Calculated properties

C diffusion along the symmetrical [11̄0] tilt boundary (Σ = 3, (112) boundary plane) in face-centred cubic Rh
functional: r²SCAN
remark: this method missed its lab check
activation energy including any defect formation (along [1-10]): 0.47 eV
activation energy including any defect formation (along [11-1]): 1.83 eV
activation energy in the easiest direction minus the bulk's: -1.15 eV
activation energy in the easiest direction minus the bulk's, plus the segregation energy: -1.60 eV